First-principles data

1. lithium platinum antimonide Li5Pt3Sb3 (I-4m2, No. 119), anion: Sb: DFT (r2SCAN) hydrolysis energy (forming SbH3) -0.60 eV per H₂O